{"formula": "MgRh4Zn2Ge", "sg": "P4/mmm, #123", "xc": "PBEsol", "N(E) within ~0.4 eV of EF [states/eV per atom]": 0.334}
{"formula": "Au2SiSb5Se6", "sg": "P1", "case": "middle pair", "xc": "PBEsol", "remark": "doubtful: the reference from which the result counts may be unsound", "defect–defect interaction energy (negative if attractive) [eV]": 0.059}
{"formula": "ScTi4Rh5", "sg": "P4/mmm", "case": "(110) surface, 8.4 Å film", "xc": "PET-MAD-S 1.6 (machine-learned potential)", "surface energy σ [J m-2]": 1.80}
{"formula": "Y2HfIr3", "sg": "P4/mmm", "case": "Pt substituting for Ir (12-fold site), 1 in 27", "xc": "HSE06", "substitution energy [eV]": -0.69}